{"compound": "InGa6P2As5", "space_group": "Imm2", "system": "neutral Cu interstitial, supercell size: 28 atoms, reference: pure elements", "method": "r²SCAN", "formation energy [eV]": 2.22}
{"compound": "Mg2In5Bi", "space_group": "Pbam", "system": "neutral In vacancy (site 1 of 3), supercell size: 32 atoms, reference: pure elements", "method": "PET-OMAD-S (machine-learned potential)", "formation energy [eV]": 0.33}
{"compound": "NiC2N2S2", "space_group": "C2/m", "system": "neutral C self-interstitial, supercell size: 42 atoms, reference: pure elements", "method": "LDA", "remark": "doubtful: it includes the strain energy of another functional's geometry", "formation energy [eV]": 1.78}
{"compound": "defect chalcopyrite HgAl2S4", "system": "neutral S vacancy, supercell size: 35 atoms, reference: pure elements", "method": "PET-OMat-S (machine-learned potential)", "formation energy [eV]": 2.25}